Relaxed structures from a DFT study of Zr(cyclo[C(CH2)CHCHCHCH])(MeCp) adsorbed on Si-terminated ZrSi2(021) (axes c < a < b)

They can include metastable forms and reference structures, such as a clean host or a free molecule. Learned potentials proposed many of the starting structures, and made any amorphous part.

A slab (C12H13Si60Zr31), relaxed in rev-vdW-DF2 with the first 50 atoms held:
116
Lattice="12.395 0 0 -1.3933 12.3164 0 0 0 27.5" pbc="T T F"
Si 7.082 2.377 6
Si 4.324 4.841 6
Si 1.566 7.304 6
Si 11.204 9.767 6
Si 8.446 12.23 6
Si 2.045 2.289 6.352
Si 11.682 4.753 6.352
Si 8.925 7.216 6.352
Si 6.167 9.679 6.352
Si 3.409 12.143 6.352
Zr 0.223 0.25 7.045
Zr 9.861 2.713 7.045
Zr 7.103 5.177 7.045
Zr 4.345 7.64 7.045
Zr 1.588 10.103 7.045
Zr 7.454 0.019 7.301
Zr 4.696 2.482 7.301
Zr 1.939 4.946 7.301
Zr -0.819 7.409 7.301
Zr 8.818 9.872 7.301
Si 2.875 0.443 7.993
Si 0.117 2.906 7.993
Si 9.754 5.369 7.993
Si 6.997 7.833 7.993
Si 4.239 10.296 7.993
Si 10.233 0.355 8.345
Si 7.476 2.818 8.345
Si 4.718 5.282 8.345
Si 1.96 7.745 8.345
Si -0.797 10.208 8.345
Si 5.992 1.158 9.291
Si 3.235 3.621 9.291
Si 0.477 6.085 9.291
Si 10.114 8.548 9.291
Si 7.357 11.011 9.291
Si 0.956 1.07 9.642
Si 10.593 3.533 9.642
Si 7.835 5.997 9.642
Si 5.078 8.46 9.642
Si 2.32 10.923 9.642
Zr 8.771 1.494 10.335
Zr 6.014 3.957 10.335
Zr 3.256 6.421 10.335
Zr 0.499 8.884 10.335
Zr 10.136 11.347 10.335
Zr 3.607 1.263 10.591
Zr 0.849 3.726 10.591
Zr 10.487 6.189 10.591
Zr 7.729 8.653 10.591
Zr 4.971 11.116 10.591
Si 3.156 9.097 11.25
Si 11.431 1.694 11.268
Si 8.687 4.159 11.254
Si 5.932 6.639 11.262
Si 0.395 11.553 11.263
Si 3.623 4.052 11.634
Si 0.882 6.542 11.643
Si 6.403 1.612 11.656
Si 10.518 9.011 11.662
Si 7.769 11.467 11.672
Si 2.173 2.434 12.598
Si 11.813 4.898 12.588
Si 9.055 7.372 12.633
Si 6.307 9.818 12.638
Si 3.542 12.288 12.593
Si 9.466 2.284 12.994
Si 6.75 4.718 13.05
Si 3.927 7.232 12.989
Si 1.225 9.67 12.963
Si 10.833 12.136 13.021
Zr 7.63 0.221 13.649
Zr 4.871 2.654 13.632
Zr 2.079 5.136 13.605
Zr -0.618 7.612 13.62
Zr 9.008 10.081 13.662
Zr 9.41 4.965 13.826
Zr 6.652 7.431 13.85
Zr 3.877 9.899 13.838
Zr 2.526 0.049 13.852
Zr -0.239 2.514 13.855
Si 4.785 5.402 14.346
Si -0.591 10.336 14.444
Si 10.344 0.553 14.488
Si 2.069 7.954 14.518
Si 7.658 2.962 14.555
Si 5.097 0.161 14.931
Si 2.348 2.635 14.934
Si -0.409 5.088 14.928
Si 9.324 7.516 15.003
Si 6.405 10.036 15.025
C 4.804 6.127 16.146
H 3.988 6.872 16.121
H 10.06 10.9 16.231
H 7.65 5.288 16.613
H 4.412 5.282 16.745
C 5.942 6.692 16.949
H -0.766 8.591 16.879
Zr 7.791 8.617 16.951
C 9.502 10.496 17.075
H 7.71 11.83 17.132
C 7.2 6.083 17.207
C 8.282 11.02 17.578
C 11.297 8.775 17.912
C 5.702 7.629 18.009
C 9.977 9.479 17.96
H 4.797 8.225 18.116
C 7.711 6.599 18.424
H 11.257 7.812 18.442
H -0.322 9.394 18.393
C 7.975 10.321 18.768
H 8.649 6.306 18.891
C 6.755 7.521 18.942
C 9.027 9.384 19.005
H 7.106 10.489 19.399
H 6.823 8.053 19.886
H 9.113 8.718 19.861

A slab (C12H13Si60Zr31), relaxed in rev-vdW-DF2 with the first 50 atoms held:
116
Lattice="12.395 0 0 -1.3933 12.3164 0 0 0 27.5" pbc="T T F"
Si 7.082 2.377 6
Si 4.324 4.841 6
Si 1.566 7.304 6
Si 11.204 9.767 6
Si 8.446 12.23 6
Si 2.045 2.289 6.352
Si 11.682 4.753 6.352
Si 8.925 7.216 6.352
Si 6.167 9.679 6.352
Si 3.409 12.143 6.352
Zr 0.223 0.25 7.045
Zr 9.861 2.713 7.045
Zr 7.103 5.177 7.045
Zr 4.345 7.64 7.045
Zr 1.588 10.103 7.045
Zr 7.454 0.019 7.301
Zr 4.696 2.482 7.301
Zr 1.939 4.946 7.301
Zr -0.819 7.409 7.301
Zr 8.818 9.872 7.301
Si 2.875 0.443 7.993
Si 0.117 2.906 7.993
Si 9.754 5.369 7.993
Si 6.997 7.833 7.993
Si 4.239 10.296 7.993
Si 10.233 0.355 8.345
Si 7.476 2.818 8.345
Si 4.718 5.282 8.345
Si 1.96 7.745 8.345
Si -0.797 10.208 8.345
Si 5.992 1.158 9.291
Si 3.235 3.621 9.291
Si 0.477 6.085 9.291
Si 10.114 8.548 9.291
Si 7.357 11.011 9.291
Si 0.956 1.07 9.642
Si 10.593 3.533 9.642
Si 7.835 5.997 9.642
Si 5.078 8.46 9.642
Si 2.32 10.923 9.642
Zr 8.771 1.494 10.335
Zr 6.014 3.957 10.335
Zr 3.256 6.421 10.335
Zr 0.499 8.884 10.335
Zr 10.136 11.347 10.335
Zr 3.607 1.263 10.591
Zr 0.849 3.726 10.591
Zr 10.487 6.189 10.591
Zr 7.729 8.653 10.591
Zr 4.971 11.116 10.591
Si 0.416 11.553 11.233
Si 11.423 1.711 11.271
Si 8.669 4.16 11.255
Si 5.909 6.631 11.263
Si 3.182 9.084 11.274
Si 10.51 8.973 11.626
Si 6.405 1.614 11.671
Si 3.65 4.087 11.663
Si 0.892 6.534 11.655
Si 7.741 11.468 11.669
Si 2.181 2.45 12.59
Si 11.816 4.892 12.584
Si 9.042 7.342 12.565
Si 3.535 12.275 12.576
Si 6.316 9.851 12.691
Si 6.699 4.768 12.964
Si 3.945 7.204 13.025
Si 1.235 9.649 13.026
Si 10.822 12.155 12.989
Si 9.451 2.265 13.058
Zr -0.651 7.577 13.622
Zr 8.993 10.035 13.591
Zr 7.598 0.231 13.69
Zr 4.868 2.674 13.65
Zr 2.114 5.14 13.652
Zr 2.502 0.06 13.789
Zr -0.22 2.526 13.843
Zr 9.396 4.968 13.836
Zr 6.628 7.434 13.844
Zr 3.912 9.889 13.897
Si -0.722 10.29 14.327
Si 10.415 0.488 14.537
Si 7.55 3.08 14.48
Si 4.878 5.437 14.523
Si 2.113 7.907 14.559
Si 5.016 0.13 14.905
Si 2.335 2.622 14.929
Si -0.424 5.082 14.922
Si 9.192 7.518 14.887
Si 6.597 9.97 15.111
H 7.135 1.018 15.922
C -0.259 11.001 16.067
H 0.129 12.052 16.059
H 0.564 10.377 16.46
C 7.742 0.714 16.78
H 10.227 8.864 16.763
Zr 8.387 11.623 16.883
H 9.165 2.431 16.982
C 10.987 10.947 17.027
C 10.191 9.801 17.309
C 8.735 1.523 17.399
H 5.25 11.212 17.486
C 6.018 11.963 17.663
C 10.675 11.924 18.015
H 0.124 0.597 18.082
C 9.446 10.038 18.494
C 9.015 0.945 18.657
C 6.798 12.101 18.834
C 9.779 11.341 18.948
H 8.792 9.324 18.99
H 9.713 1.347 19.387
H 6.276 10.267 19.835
H 9.436 11.805 19.865
C 6.639 11.276 20.074
H 7.569 11.183 20.65
H 5.894 11.745 20.738

A slab (C12H13Si60Zr31), relaxed in rev-vdW-DF2 with the first 50 atoms held:
116
Lattice="12.395 0 0 -1.3933 12.3164 0 0 0 27.5" pbc="T T F"
Si 7.082 2.377 6
Si 4.324 4.841 6
Si 1.566 7.304 6
Si 11.204 9.767 6
Si 8.446 12.23 6
Si 2.045 2.289 6.352
Si 11.682 4.753 6.352
Si 8.925 7.216 6.352
Si 6.167 9.679 6.352
Si 3.409 12.143 6.352
Zr 0.223 0.25 7.045
Zr 9.861 2.713 7.045
Zr 7.103 5.177 7.045
Zr 4.345 7.64 7.045
Zr 1.588 10.103 7.045
Zr 7.454 0.019 7.301
Zr 4.696 2.482 7.301
Zr 1.939 4.946 7.301
Zr -0.819 7.409 7.301
Zr 8.818 9.872 7.301
Si 2.875 0.443 7.993
Si 0.117 2.906 7.993
Si 9.754 5.369 7.993
Si 6.997 7.833 7.993
Si 4.239 10.296 7.993
Si 10.233 0.355 8.345
Si 7.476 2.818 8.345
Si 4.718 5.282 8.345
Si 1.96 7.745 8.345
Si -0.797 10.208 8.345
Si 5.992 1.158 9.291
Si 3.235 3.621 9.291
Si 0.477 6.085 9.291
Si 10.114 8.548 9.291
Si 7.357 11.011 9.291
Si 0.956 1.07 9.642
Si 10.593 3.533 9.642
Si 7.835 5.997 9.642
Si 5.078 8.46 9.642
Si 2.32 10.923 9.642
Zr 8.771 1.494 10.335
Zr 6.014 3.957 10.335
Zr 3.256 6.421 10.335
Zr 0.499 8.884 10.335
Zr 10.136 11.347 10.335
Zr 3.607 1.263 10.591
Zr 0.849 3.726 10.591
Zr 10.487 6.189 10.591
Zr 7.729 8.653 10.591
Zr 4.971 11.116 10.591
Si 11.431 1.701 11.255
Si 8.681 4.157 11.259
Si 5.918 6.627 11.265
Si 3.166 9.096 11.265
Si 0.41 11.558 11.285
Si 6.397 1.591 11.643
Si 3.613 4.05 11.632
Si 0.87 6.548 11.639
Si 7.771 11.466 11.647
Si 10.521 9.005 11.657
Si 2.169 2.412 12.635
Si 11.8 4.908 12.588
Si 9.064 7.365 12.584
Si 6.304 9.835 12.588
Si 3.531 12.281 12.654
Si 9.493 2.278 12.983
Si 6.72 4.73 13.038
Si 1.243 9.656 13.01
Si 10.825 12.174 13
Si 3.953 7.21 13.081
Zr 7.662 0.222 13.621
Zr 4.88 2.65 13.576
Zr 2.077 5.171 13.587
Zr -0.642 7.596 13.64
Zr 8.989 10.076 13.641
Zr -0.242 2.529 13.834
Zr 6.663 7.461 13.79
Zr 9.398 4.972 13.85
Zr 3.902 9.903 13.868
Zr 2.524 0.048 13.952
Si -0.729 10.295 14.326
Si 4.782 5.311 14.422
Si 10.394 0.556 14.546
Si 7.654 2.928 14.453
Si 2.108 7.928 14.568
Si -0.421 5.094 14.929
Si 9.201 7.539 14.92
Si 6.479 10.006 14.931
Si 5.211 0.193 15.033
Si 2.303 2.787 15
H 0.568 11.382 15.883
C 5.104 5.423 16.336
H 6.141 5.774 16.487
H 4.437 6.218 16.708
C 0.968 12.021 16.714
Zr 3.789 1.678 16.939
H 6.821 3.046 16.883
H 0.629 1.086 17.074
C 4.918 4.188 17.167
C 1.549 0.633 17.435
C 5.879 3.167 17.415
H 2.766 10.835 17.354
C 2.026 11.598 17.584
C 3.863 3.996 18.109
H 2.978 4.626 18.192
C 5.481 2.425 18.561
C 2.15 0.83 18.695
C 1.904 12.292 18.806
H 6.06 1.638 19.037
C 4.241 2.964 19.006
H 1.774 1.49 19.473
H 3.72 11.654 19.773
H 3.692 2.67 19.894
C 2.729 12.053 20.031
H 4.26 0.645 20.633
H 2.232 11.31 20.676

A slab (C12H13Si60Zr31), relaxed in rev-vdW-DF2 with the first 50 atoms held:
116
Lattice="12.395 0 0 -1.3933 12.3164 0 0 0 27.5" pbc="T T F"
Si 7.082 2.377 6
Si 4.324 4.841 6
Si 1.566 7.304 6
Si 11.204 9.767 6
Si 8.446 12.23 6
Si 2.045 2.289 6.352
Si 11.682 4.753 6.352
Si 8.925 7.216 6.352
Si 6.167 9.679 6.352
Si 3.409 12.143 6.352
Zr 0.223 0.25 7.045
Zr 9.861 2.713 7.045
Zr 7.103 5.177 7.045
Zr 4.345 7.64 7.045
Zr 1.588 10.103 7.045
Zr 7.454 0.019 7.301
Zr 4.696 2.482 7.301
Zr 1.939 4.946 7.301
Zr -0.819 7.409 7.301
Zr 8.818 9.872 7.301
Si 2.875 0.443 7.993
Si 0.117 2.906 7.993
Si 9.754 5.369 7.993
Si 6.997 7.833 7.993
Si 4.239 10.296 7.993
Si 10.233 0.355 8.345
Si 7.476 2.818 8.345
Si 4.718 5.282 8.345
Si 1.96 7.745 8.345
Si -0.797 10.208 8.345
Si 5.992 1.158 9.291
Si 3.235 3.621 9.291
Si 0.477 6.085 9.291
Si 10.114 8.548 9.291
Si 7.357 11.011 9.291
Si 0.956 1.07 9.642
Si 10.593 3.533 9.642
Si 7.835 5.997 9.642
Si 5.078 8.46 9.642
Si 2.32 10.923 9.642
Zr 8.771 1.494 10.335
Zr 6.014 3.957 10.335
Zr 3.256 6.421 10.335
Zr 0.499 8.884 10.335
Zr 10.136 11.347 10.335
Zr 3.607 1.263 10.591
Zr 0.849 3.726 10.591
Zr 10.487 6.189 10.591
Zr 7.729 8.653 10.591
Zr 4.971 11.116 10.591
Si 8.675 4.177 11.233
Si 11.446 1.691 11.269
Si 5.911 6.646 11.275
Si 3.168 9.08 11.264
Si 0.401 11.545 11.254
Si 6.37 1.6 11.627
Si 3.635 4.084 11.656
Si 0.894 6.55 11.662
Si 10.522 9.009 11.67
Si 7.766 11.445 11.668
Si 2.169 2.438 12.584
Si 11.828 4.907 12.59
Si 9.043 7.358 12.577
Si 3.52 12.271 12.561
Si 6.325 9.849 12.699
Si 9.492 2.274 12.983
Si 6.692 4.776 13.028
Si 3.959 7.194 13.025
Si 1.233 9.654 12.961
Si 10.824 12.114 13.058
Zr 7.596 0.214 13.591
Zr 4.845 2.667 13.623
Zr -0.646 7.601 13.649
Zr 2.114 5.141 13.652
Zr 9.015 10.04 13.688
Zr 2.514 0.041 13.832
Zr -0.224 2.532 13.84
Zr 9.417 4.96 13.789
Zr 3.889 9.885 13.849
Zr 6.63 7.463 13.9
Si 7.55 2.908 14.337
Si 10.333 0.565 14.523
Si 2.098 7.922 14.525
Si -0.548 10.304 14.467
Si 4.861 5.451 14.559
Si 5.064 0.121 14.88
Si 2.339 2.611 14.923
Si -0.414 5.079 14.93
Si 9.205 7.463 14.907
Si 6.425 10.139 15.124
H 9.755 9.621 15.965
C 8.209 3.444 16.081
H 9.219 3.926 16.072
H 7.51 4.207 16.47
H 6.291 1.299 16.673
H -1.32 11.864 16.694
C 9.498 10.278 16.802
Zr 7.872 12.143 16.888
C 8.253 2.292 17.041
C 10.252 11.402 17.237
C 7.199 1.361 17.261
H 7.869 9.101 17.793
C 8.567 9.935 17.822
C 9.213 2.084 18.073
H 10.133 2.653 18.197
C 7.469 0.627 18.444
C 9.805 11.763 18.529
H -0.102 1.281 18.799
C 8.754 10.852 18.881
H 5.429 12.192 18.892
C 8.698 1.104 18.965
C 11.872 0.461 19.398
H 8.21 10.845 19.824
H 9.156 0.791 19.896
H -1.078 12.302 19.932
H 11.208 0.891 20.16
